At the rev-vdW-DF2//r2SCAN+rVV10 level, tris(methylcyclopentadienyl)yttrium adsorbed on a full inhibitor layer of (dimethylamino)trimethylsilane (bound by SiMe3(NMe2) + H* → SiC3H9* + C2H7N; 2.5 per nm²), less one molecule per cell, on amorphous HfO2 surface bearing 6.7 OH groups per nm² (1.19 nm² cell) (remark: not checked against measurements; one patch of a glass that a learned potential made) shows an E_ads of the molecule (negative = bound) of -0.87 eV.

At the ωB97M-V//r2SCAN+rVV10 level, the reaction Cl* + RuO4 → RuO4Cl* (bound by one of its O in the place of that Cl) on chlorine-functionalized SiO2(101) in the α-cristobalite phase with 4.9 Cl per nm² (1.63 nm² cell) (remark: r2SCAN+rVV10 missed its lab check on barriers) shows an ETS − EIS, with the adsorbed state as initial state (IS) of 1.54 eV and an ETS − E(separated reactants) of 1.14 eV.

At the transition-state theory on HSE06-D3(BJ)//r2SCAN+rVV10 level, the reaction N-H* + Mo(PhEt)2 → N-Mo(PhEt)(PhEt·H)* (Mo(PhEt)2 = bis(ethylbenzene)molybdenum) on amorphous Si3N4 surface with 4.3 F atoms and 4.3 NH groups per nm² (1.16 nm² cell, gas at 10 Pa) (remark: r2SCAN+rVV10 missed its lab check on sticking probabilities; a lower path may exist; a structure isn't fully relaxed; crowded by its periodic images; its edge-sharing tetrahedra may be unusually reactive; one patch of a glass that a learned potential made; the product can fall back, so it assumes a further step that takes 1 s; the slab has a lower form; with estimated vibrations) shows a log10 of net reaction events per site per second at 150 °C, disregarding competing reactions of -19.4, a log10 of net reaction events per site per second at 250 °C, disregarding competing reactions of -18.8, a log10 of net reaction events per site per second at 350 °C, disregarding competing reactions of -18.3 and a log10 of net reaction events per site per second at 450 °C, disregarding competing reactions of -18.0.

According to transition-state theory on rev-vdW-DF2//r2SCAN+rVV10, bis(ethylcyclopentadienyl)ruthenium adsorbed on a full inhibitor layer of ethanethiol (bound by EtSH → C2H5S* + ½ H2; 5.0 per nm²), less one molecule per cell, on bare TiN(100) (1.78 nm² cell) (remark: not checked against measurements; with estimated vibrations) has an Arrhenius E_des for intact molecular desorption at 250 °C of 0.74 eV, a log10 of the rate constant for non-dissociative desorption in s⁻¹ at 150 °C of 9.5, a log10 of the rate constant for non-dissociative desorption in s⁻¹ at 250 °C of 11.2 and a log10 of the rate constant for non-dissociative desorption in s⁻¹ at 350 °C of 12.3.

According to optB88-vdW//r2SCAN+rVV10, the reaction Si-H* + Ru(dmbd)(CO)3 → Si-Ru(CO)3(dmbd·H)* (Ru(dmbd)(CO)3 = tricarbonyl(2,3-dimethylbutadiene)ruthenium) on 4H-SiC(0001):H (one Si–H bond per topmost Si) (0.98 nm² cell) (remark: not checked against measurements; on the hexagonally stacked one of this polytype's two terraces) has an adsorbed-product state energy with respect to the isolated reactants of 1.07 eV.

At the RPBE//r2SCAN+rVV10 level, bis(acetylacetonato)dicarbonylruthenium adsorbed on bare Cu(111) (1.48 nm² cell) (remark: not checked against measurements; the adsorbed molecule has a nearly broken bond) shows an E_ads of the molecule (negative = bound) of 1.59 eV.

According to r2SCAN+rVV10, H2 adsorbed on amorphous Al2O3 with 7.2 OH per nm², carrying the product of O-H* + Ru(acac)2(CO)2 → O-Ru(acac)(CO)2* + Hacac (2.22 nm² cell) (remark: one patch of a glass that a learned potential made; the slab has a lower form) has a d_min(H_molecule–Ru_surface) of 1.77 Å, a maximum H-H bond elongation in the molecule upon adsorption of 13 % and a net QTAIM (Bader) charge of the adsorbed species of 0.03 e.

At the optB88-vdW//r2SCAN+rVV10 level, the reaction HfCp(NMe2)3 → C11H22HfN3* + H* (by C-H scission; HfCp(NMe2)3 = (cyclopentadienyl)tris(dimethylamido)hafnium) at a full inhibitor layer of 1-octanethiol (bound by OctSH → C8H17S* + ½ H2; 6.1 per nm²), less one molecule per cell, on bare W(110) (1.48 nm² cell) (remark: not checked against measurements; from a constrained structure, not a true saddle) shows an ETS − E(separated reactants) of 4.35 eV, an ETS − EIS, with the adsorbed state as initial state (IS) of 5.16 eV and an ETS(inhibited) − ETS(uninhibited), each at its best site of 6.87 eV.